Calculated properties

According to rev-vdW-DF2, Co4CuGa9Ge2 [P2] has a density of 7.20 g/cm³, an energy above competing phases of 32 meV/atom and a states at Fermi level of 0.33 per eV per atom.
At the DFT-HSE06 level, Zn2(C2H8N2)(HPO3)2 [P21/c] shows a calculated least direct gap of 7.06 eV.
According to DFT-r2SCAN, W3MnIr4 [P2/m] has a density of 19.55 g/cm³, an energy above competing phases of 25 meV/atom, a cohesive energy of 7.27 eV/atom and a states at Fermi level of 0.56 per eV per atom.
According to RPBE, Ta2InC (0001) [P63/mmc] (slab: large) has an adsorption energy of CO by RPBE of -2.06 eV.
According to DFT-r2SCAN, TiSn2O6 [P42/mnm] has a calculated least direct gap of 2.23 eV.
At the r2SCAN+rVV10 level, the (100) surface of Ba3GeO [Pnma] shows an ionization energy of 1.8 eV.
According to DFT-r2SCAN, KGd(CO3)2 [C2/c] has a formation energy of -2.2 eV per atom.
At the DFT-HSE06 level, corundum-type Mg4Ta2O9 [P-3c1] shows a calculated least direct gap of 5.98 eV.
At the r2SCAN+rVV10 level, Ga2SiSe4 [I222] shows a volume of 26 Å³ per atom.
According to DFT-HSE06, Ca3PN [Pnma] has a calculated least direct gap of 2.10 eV.
According to DFT-r2SCAN, Mg2HfIr2 [I4/mmm] has a volume of 17 Å³ per atom.
At the r2SCAN+rVV10 level, NaLiGa2Ge2Se8 [P-4] shows a density of 4.29 g/cm³, an energy above competing phases of 26 meV/atom and a cohesive energy of 3.45 eV/atom.
At the DFT-r2SCAN level, ZrCuGe2 (102) [P4/nmm] shows a surface energy of 1.5 J/m².
At the DFT-r2SCAN level, a neutral carbon vacancy in ordered Ta1.25Nb0.75C [Pm] (at the C-rich extreme) shows a formation energy of 3.3 eV.
According to TASK, B-Ta2O5 [C2/c] has a calculated excess of the least direct gap over the band gap in TASK of 0.18 eV.
According to DFT-r2SCAN, ZrCu2As2 (01-11) [P-3m1] has a work function of 4.3 eV.